LuInCl$_6$ (C2) / rev-vdW-DF2 / mean atomic volume 27.4 Å3/atom
WCrNi$_6$ (Pmm2), +2% axial strain along [010] at fixed cross-section / vdW-DF2 / electronic DOS in a window of about ±0.4 eV centered on the Fermi energy 0.970 states/eV per atom / maximum local spin moment 1.481 μB
Be4HgTe5 (I-4m2) / r2SCAN meta-GGA / density 5.815 g cm⁻³ / mean nearest-neighbour (NN) spacing 2.500 Å / a-axis lattice constant 4.099 Å / c 29.73 Å / ⟨d$_{NN}$⟩ (Hg site, 4-fold coordination) 2.798 Å
W$_2$B (I4/mcm), under +1.8% shear between [001] and [100] / r2SCAN meta-GGA / electronic DOS in a window of about ±0.2 eV centered on the Fermi energy 0.529 states/eV per atom / energy difference ΔE with respect to the unstrained lattice 2.088 meV per atom / shear stress τ 3.030 GPa
Ir$_4$Rh$_4$Zn$_4$MgAl$_3$ (P$\bar{4}$2m) / HSE06 hybrid DFT (remark: doubtful) / electronic DOS in a window of about ±0.4 eV centered on the Fermi energy 0.245 states/eV per atom
SnGe$_6$Se$_3$Te$_4$ (R3m) / optB88-vdW / theoretical bandgap energy 0.36 eV
Ti$_2$ZrMoSe$_8$ (C2/m) / HISS / maximum local spin moment 1.999 μB
Mg$_2$HgZnS$_4$ (Cm), (010) plane strained biaxially by +3% / HSE06 hybrid DFT / theoretical E$_g$ (direct) 2.147 eV / median optical excitation energy 7.287 eV / energy difference ΔE with respect to the unstrained lattice 13.27 meV per atom / average of the two in-plane principal stresses (tension taken as positive) 3.168 GPa
SrPbZn2O2S2 (P3m1), +2.4% uniaxial strain along [11-20] / DD-r2SCANH / theoretical bandgap energy 3.68 eV
BeMg$_4$Te$_5$ (I$\bar{4}$) / PET-MAD-S 1.6 (machine-learned potential) / B$_0$ 38 GPa
AlB$_5$N$_5$As (P$\bar{6}$m2), cell parameters taken from AlB$_5$N$_5$P / r2SCAN+rVV10 / electronic DOS in a window of about ±0.4 eV centered on the Fermi energy 0.054 states/eV per atom
GeSi5C2 (Pm) / HSE06 hybrid DFT (remark: doubtful: the k-mesh, or the interpolation on it, may be too coarse) / electronic DOS in a window of about ±0.2 eV centered on the Fermi energy 0.140 states/eV per atom
SbGaO3 (Pm-3m) / DD-r2SCANH / theoretical E$_g$ (direct) 1.956 eV
Ag$_2$SnCl$_6$ (R$\bar{3}$) / RS-DDH / theoretical bandgap energy 4.00 eV
SnGeS$_3$, 2D sheet, in-plane strain: +2%, biaxial / GGA-PBEsol / theoretical bandgap energy 1.71 eV
Na$_2$SnBrI$_3$ (I4mm), at p = 6 GPa / GGA-PBEsol / mean atomic volume 32.6 Å3/atom
C$_4$H$_4$N$_2$O$_3$ (P$\bar{1}$), at p = 3 GPa / rVV10 (remark: doubtful) / orientationally averaged effective hole mass (harmonic average) 2.779 m0
Ti$_4$Mn (I4/m) / HSE06 hybrid DFT / lowest optical-branch frequency at the BZ center (negative for an imaginary mode) 101.2 cm⁻¹
PuCo$_3$C (Pm$\bar{3}$m) / PET-OMat-S (machine-learned potential) / formation energy 0.14 eV atom⁻¹
NbAs (I4$_1$md) / SevenNet-l3i5 (machine-learned potential) / arithmetic mean of the Voigt and Reuss shear moduli 71.40 GPa / modulus of elasticity (Hill average) 189.0 GPa / elastic tensor component C$_{11}$ 269.9 GPa / elastic tensor component C$_{12}$ 168.8 GPa / elastic tensor component C$_{13}$ 138.6 GPa / elastic tensor component C$_{33}$ 203.4 GPa
WB$_4$ (Immm) / HISS+SOC / theoretical bandgap energy 0.00 eV
Ba$_2$Ag$_4$Sn$_3$Bi (P$\bar{4}$m2) / PET-OMAD-S (machine-learned potential) / formation energy -0.41 eV atom⁻¹
AsSe (P21/c), -2% uniaxial strain along [010] / HSE06+D3(BJ) / theoretical E$_g$ (direct) 2.110 eV
PdRu6Sn4 (P3m1) / AM05+SOC / theoretical bandgap energy 0.00 eV